optB88-vdW on rev-vdW-DF2 geometries predicts that an ordered monolayer of the carboxylic acid C13H23F3O2 (R-COOH → RCOO* + H*, R = 12,12,12-trifluorododecyl, H* on a surface anion) on pristine m-HfO$_{2}$(001) (remark: this kind of calculation missed its lab check; at one density or more, includes a rearrangement of the surface) has a grafting density that minimizes the energy per molecule (candidates 2.53 and 3.79) of 2.53 molecules/nm².
dielectric-dependent r2SCAN hybrid on r2SCAN geometries predicts that arsenic on the nitrogen sublattice at a threading mixed dislocation with b = 1/3⟨11-23⟩ in AlN (space group P6$_{3}$mc) (Burgers vector 1/3⟨11-23⟩, line along [0001], glide plane (1-100), lowest core structure found, one defect per 10.0 Å of line) (remark: the same calculation in r2SCAN missed its lab check in Si; the core shifts or is rebuilt, so it depends on the defects' spacing; may not be converged with the cell's size) has a binding energy to the dislocation in charge state 0 (positive = attractive) of 3.82 eV.
RPBE at r2SCAN's lattice predicts that the P–Mn complex (P$_{N}$–Mn$_{Ga}$) in wurtzite GaN (space group P6$_{3}$mc) (charge +1, Cs but nearly C3v symmetry) has a P–Mn bond length at the defect of 2.166 Å.
r²SCAN gives Fe_Si substitutional defect in the Si core of a pure-edge Lomer dislocation in SiC (space group F$\bar{4}$3m) (Burgers vector 1/2⟨110⟩, line along ⟨110⟩, glide plane (001), core structure: 5/7 ring, one defect per 12.3 Å of line) (remark: this method missed its lab check in Si; the crystal between the cell's cores is strongly sheared) a dislocation binding energy for a Fermi level 0.34 eV above the valence band maximum, positive if attractive of 0.84 eV and a dislocation binding energy for a Fermi level 1.66 eV above the valence band maximum, positive if attractive of 1.01 eV.
RPBE on rescaled r2SCAN geometries predicts that an unsupported nanowire of diameter 1.02 nm with its axis along [10$\bar{1}$0], made of Ti (space group P6$_{3}$/mmc) (24 atoms per repeat, 300 K, current along the wire) (remark: not checked against measurements) has a Sharvin conductance of 4.06 G₀, a conductance per unit cross-section in the ballistic limit of 0.377 ×10¹⁵ S/m², an area-normalized ballistic conductance relative to bulk of 0.627, a conductivity relative to bulk at the same constant relaxation time of 0.282 and a relative contribution of the higher-conductance spin channel to the ballistic conductance of 50 %.
r2SCAN-D4//ωB97X-D3(BJ) gives the product complex of the gas-phase ligand exchange Mo(CH2CHCH2)Cp(CO)2 + SiCl4 → MoCpCl(CO)2 + SiCl3CH2CHCH2 (singlet) (remark: not checked against measurements) an enthalpy minus the summed enthalpies of the isolated reactants, all at 298 K of 4.5 kJ mol⁻¹.
HSE06 on r2SCAN geometries predicts that an O atom (bonded to 2 Ga and 1 Zn; 2.68 Å from the defect) at an O vacancy holding one H (charge -1; as H on metal; the missing O was bonded to 2 Ga and 1 Zn; nearest metals Ga at 1.6 Å, Zn at 1.8 Å, Ga at 3.1 Å, Zn at 3.4 Å and Ga at 3.5 Å) in amorphous Ga-Zn mixed oxide with a molar Ga-to-Zn ratio of 2:1 (remark: such values missed their lab check; a learned potential made the glass; metals trap two of the electrons) has a ¹⁷O QCC (C_Q) of 4.06 MHz.
r2SCAN+rVV10 predicts that GaMe3 adsorbed on hydroxylated α-Al2O3(1-102), with 4.1 terminal OH and 4.1 bridging OH per nm² (coverage 0.82 per nm², intact) has a Q$_{Bader}$(adsorbate), net of -0.05 e and a vacuum level shift upon adsorption of 0.33 eV.
HSE06 on r2SCAN geometries predicts that an excess W atom in non-crystalline Si$_{3}$N$_{4}$ (Fermi level at mid-gap) (remark: not checked against measurements; a learned potential made the glass; no lower charge was tried; the guest binds to a flaw of the glass in some cells) has a charge state with the lowest formation energy of 0.00 e.
r2SCAN+rVV10//rev-vdW-DF2 gives the reaction Al(C2H5)Cl* → Al(C2H5)* + Cl* on Al/Cu-terminated θ-CuAl2(101) (remark: the same calculation in rev-vdW-DF2 missed its lab check; the surface itself rearranges) an activation energy from the adsorbed reactant of 0.18 eV.
HSE06-D3(BJ)//r2SCAN+rVV10 gives the reaction In* + 3 F* + NMe3(g) → In vacancy + InF3(NMe3)(g) at a top In atom (originally bonded to 3 O and 3 F) on fluorinated bixbyite In2O3(111), with 3.4 F per nm² (1.78 nm² cell) (remark: not checked against measurements) an overall reaction energy per atom removed of 4.49 eV.
PBE0-D3(BJ)//ωB97X-D3(BJ) predicts that the gas-phase oxygen transfer IrH(CO)3 + N2O → IrH(O)(CO)3 + N2 (remark: the same calculation in ωB97M-V missed its lab check on transition metals' reaction enthalpies; a species has a lower, rearranged form) has a ΔH of reaction at 298 K of -32.7 kJ mol⁻¹.